Calculated properties

- ⅔ CN + ⅓ SiH3 on the C face of 3C-SiC(111): our DFT code (r2SCAN) ionisation potential 8.53 eV, electron affinity 6.82 eV
- four-coordinate vacancy next to Al in ZrO2 (Δμ(O) = −1 eV): VASP (PBEsol, Makov-Payne) relaxation energy of the first electron 1.07 eV, correlation energy U 0.0433 eV
- lithium disilicate [Pbcn, #60]: DD-r2SCANH theoretical band gap 9.82 eV
- InGeAsO6 [P312, #149]: DFT-r2SCAN theoretical least direct gap 2.86 eV
- TiMoB4 [Immm]: DFT-r2SCAN density 6.04 g/cm³, energy above competing phases 42 meV/atom, cohesive energy 6.57 eV/atom, states at Fermi level 0.30 per eV per atom
- Zn4S3 [P-43m, #215]: DFT-r2SCAN energy of formation -0.56 eV/atom
- SiO2: α-quartz with 2 C, 1 N and 1 H added, and 2 Si removed, structure 092478: our DFT code (PBEsol) energy from the start -0.62 eV
- LaRh [Cmcm]: DFT-r2SCAN net moment 0.00 μB/atom
- CsCl-type HfPt(100) surface: DFT-PBE work function 4.54 eV
- Ca2Ga2Se2S3 [P-3m1, #164]: optB86b-vdW net moment 0.00 μB/atom
- calcium contact to the (110) face of germanium through a spacer of MgS 3 planes thick: our DFT code (LDA) electron barrier 0.385 eV, work of separation 1.42 J/m²
- ThW2O8 [I-4]: rev-vdW-DF2 volume 14.6 Å³/atom
- BaMo4As2 [Cmmm, #65]: DFT-r2SCAN density 7.96 g/cm³, cohesive energy 4.64 eV/atom, states at Fermi level 0.61 per eV per atom
- LaRhGe [Pnma, #62]: DFT-PBEsol energy of formation -0.90 eV/atom
- Zr7N8 [Fm-3m]: r2SCAN+rVV10 density 6.61 g/cm³, energy above competing phases 19 meV/atom, cohesive energy 7.29 eV/atom, states at Fermi level 0.19 per eV per atom
- Sn impurity in strained Si(001) under H (ε = +3%, Δμ_H = −0.38 eV): our DFT code (LDA) surface energy 0.680 J/m², distance to a phase boundary 0.15 eV, segregation energy -0.166 eV
- CsCl-type IrGa [Pm-3m], (110) surface: DFT-PBE surface energy 1.04 J/m2
- Na3Sm2Er3Cl18 [P-6, #174]: r2SCAN+rVV10 volume 22.5 Å³/atom
- CaSnS3 [C2/c, #15]: r2SCAN+rVV10 theoretical band gap 1.82 eV; vs expt.: CaSnS3 (orthorhombic, Pnma): band gap 1.72 eV (film)
- InAsO4 [P2/c]: G0W0 with the Wannier-Mott model (from r2SCAN) energy of the lowest direct exciton by G0W0 and the Bethe-Salpeter equation 3.62 eV
- TiPtSb [F-43m]: r2SCAN+rVV10 net moment 0.33 μB/atom
- SmPdCu4 [R3m, #160]: DFT-r2SCAN (remark: 4f moments left out) net moment 0.00 μB/atom
- Dy6Ni16Si7 [R3m, #160]: DFT-r2SCAN (remark: 4f moments left out) net moment 0.00 μB/atom
- K2ThF6 [P-62m, #189]: DFT-r2SCAN net moment 0.00 μB/atom
- Zn-doped AlSb (10^19 cm⁻³) grown at 700 °C with an anion share of 0.6: VASP (PBEsol with hybrid band edges) log10 of the holes per cm³ 19.00, acceptor level 0.0335 eV, supersaturation -0.248 eV
- Ga3InSb4 at −2% strain: golden rule with model ε(q) on k·p from HSE with spin-orbit coupling, exact exchange interpolated by composition log10 of the direct hole Auger coefficient Cp -27.40 cm⁶/s
- CuGaO2 doped to 10^19.6 cm⁻³ with magnesium, grown at 1100 °C in 10^−1 bar of hydrogen with anion and copper shares of 1 and 1 respectively, and subsequently annealed at 450 °C: our DFT code (r2SCAN) (remark: hydrogen from H2 or its compound with the anion, whichever gives it the lower chemical potential) log10 of the holes per cm³ 20.17, acceptor level 0.452 eV
- LiPa9 [C2/m, #12]: DFT-r2SCAN density 14.27 g/cm³, energy above competing phases 32 meV/atom, cohesive energy 5.86 eV/atom, states at Fermi level 1.99 per eV per atom
- NaLi4H5 [R-3m, #166], start: r²SCAN: G0W0@r2SCAN least direct gap by G0W0 from r2SCAN 6.05 eV, excess of the least direct gap over the band gap by G0W0 from r2SCAN 0.00 eV
- Tl2Cu2SiS4 [Ibam, #72]: DD-r2SCANH with spin-orbit coupling excess of the least direct gap over the band gap by DD-r2SCANH 0.32 eV
- Y2ON [P4/mmm], (111) surface: DFT-r2SCAN surface energy 1.52 J/m2
- Rh2SiTe2 [P-3m1]: DFT-r2SCAN volume 21.1 Å³/atom